* ZB GaAs, defect pair of an As vacancy defect and substitutional Si on the Ga site, charge +1, spin 1/2, about Cs symmetry, nucleus: As with 1 Si at 2.39 Å and 3 Ga at 2.49 Å, 2.39 Å from the atom with the most spin: r2SCAN on HSE06 geometries (remark: this charge is never the stable one; the isotropic part lacks core polarization; in a test radical the isotropic part was over 25% off the all-electron value) A_iso(⁷⁵As) 42.6 MHz, ⁷⁵As anisotropic hyperfine constant b (A∥ = a + 2b) 16.6 MHz